{"formula": "Cd4HgS4Te", "sg": "Cm, #8", "case": "+1.6% biaxial strain parallel to (001), zero out-of-plane strain", "xc": "DFT-HSE06", "average nearest-neighbor distance ⟨d_NN⟩ [Å]": 2.608, "minimum first-shell coordination distance d_min of S [Å]": 2.575, "d_max from S to its first coordination shell [Å]": 2.607}